The reaction O-H* + HfI4 → O-HfI3* + HI (first ligand exchange) on hydroxylated m-HfO2(-111) with 2.3 terminal and 2.3 bridging OH groups per nm² (1.31 nm² cell) was studied in ωB97M-V//r2SCAN+rVV10 (remark: r2SCAN+rVV10 missed its lab check on barriers; a higher saddle may lie on the way; a lower path may exist), where its apparent activation energy (TS relative to the separated reactants) equals -1.88 eV and its reverse activation energy from the adsorbed products equals 0.69 eV.